First-principles data

[LDA] CdSn3Se4 [R-3m], (10-10) surface, 6.0 Å film: ionization potential (IP) = 4.95 eV
[PBEsol] tetragonal YCo2Si2 [I4/mmm], Ge_Si, dopant: Ge, 10%: D(E) averaged from about 0.4 eV below to about 0.4 eV above E_F = 0.605 states/eV per atom
[PBEsol] tetragonal Ca2Zn4AlGe3 [P-4m2], Ni_Zn (site 3 of 3), sublattice concentration 1/16: substitutional energy = -0.98 eV
[SevenNet-l3i5 (machine-learned potential)] rhombohedral KTlCl2 [R3m]: elastic stiffness constant C44 = 6.53 GPa, Poisson's ratio (Voigt–Reuss–Hill average) = 0.345, longitudinal wave velocity of the polycrystalline aggregate = 2.547 km/s, isotropic aggregate V_S = 1.239 km/s, θ_D from the mean sound velocity = 128.3 K
[optPBE-vdW] monoclinic Mn4GaAl5 [C2/m]: D(E) averaged from about 0.2 eV below to about 0.2 eV above E_F = 0.586 states/eV per atom, degree of spin polarisation around E_F = -26.98 %, largest atomic spin magnetic moment = 2.337 μ_B
[r2SCAN] Ta4GaGeC2 [P-6m2]: cell length a = 3.180 Å, unit cell dimension c = 12.93 Å
[HSE06] alpha-TeO2, Ir_Te, sublattice concentration 1/8: calculated largest energy gap near the Fermi level = 1.455 eV, net μ_spin per cell = 1 μ_B, largest atomic spin magnetic moment = 0.580 μ_B [lab value: undoped TeO2 (P41212): optical gap 3.5 eV]
[vdW-DF3-opt1] hexagonal Ni2InBi [P-6m2], neutral In_Bi (site 1 of 2), 36-atom simulation cell: D(E) averaged from about 0.4 eV below to about 0.4 eV above E_F = 0.652 states/eV per atom
[r2SCAN] monoclinic W2Co2NiRh [C2]: average volume per atom = 12.6 Å3/atom
[HSE06] hexagonal Mg6ZnIn2 [P-62m], (10-10)-oriented surface, 21.0 Å thin film (remark: doubtful): D(E) averaged from about 0.2 eV below to about 0.2 eV above E_F = 0.337 states/eV per atom
[HSE06] trigonal Ti3IrRhIn3 [P3]: D(E) averaged from about 0.4 eV below to about 0.4 eV above E_F = 0.299 states/eV per atom
[PBEsol] CaCuO2 [Cmcm], P substituting for O (3-fold site), 1 in 16: D(E) averaged from about 0.4 eV below to about 0.4 eV above E_F = 0.244 states/eV per atom
[PBEsol] tetragonal TaRh [P4/nmm]: D(E) averaged from about 0.4 eV below to about 0.4 eV above E_F = 0.844 states/eV per atom
[PBEsol] Pt4Cu [I4/m], (110) surface, 4.3 Å film: WF = 5.65 eV
[HSE06+D3] InGa2Te3 [C2/m], sheet, 1 layer: calculated direct band gap = 2.061 eV
[rev-vdW-DF2] trigonal ZrTaSe2Te2 [P-3m1]: D(E) averaged from about 0.4 eV below to about 0.4 eV above E_F = 0.406 states/eV per atom